| Crystal | Case | Method | Remark | Result |
|---|---|---|---|---|
| an adlayer of CH3C on Al-terminated γ-TiAl(110) | 1.37 nm² cell | RPBE//rev-vdW-DF2 | not checked against measurements | mean formation energy per adsorbate (0.7 per nm², against CH4(g) and H2(g)) 2.18 eV; mean formation energy per adsorbate (2.9 per nm², against CH4(g) and H2(g)) 2.19 eV; mean formation energy per adsorbate (4.4 per nm², against CH4(g) and H2(g)) 2.36 eV; mean formation energy per adsorbate (5.8 per nm², against CH4(g) and H2(g)) 2.54 eV; mean formation energy per adsorbate (7.3 per nm², against CH4(g) and H2(g)) 2.72 eV |
| the aqueous cleavage of the Si-O bond of Si(OH)3-OSi(OH)3 (a cluster model of SiO2) by OH⁻ | 2 further explicit waters, etchant at 1 mol/L, associative path | DLPNO-CCSD(T)/CBS//B3LYP-D4 plus ωB97M-V/SMD solvation | this method missed its lab check | Gibbs energy of the reactant complex relative to the separated reactants (25 °C) -36.7 kJ/mol; Gibbs energy of the first transition state relative to the separated reactants (Si-O forms and H transfer, 25 °C) 11.1 kJ/mol; Gibbs energy of the intermediate relative to the separated reactants (adduct, 25 °C) -13.1 kJ/mol; Gibbs energy of the second transition state relative to the separated reactants (Si-O breaks, 25 °C) 3.8 kJ/mol; Gibbs energy of the product complex relative to the separated reactants (25 °C) -28.4 kJ/mol |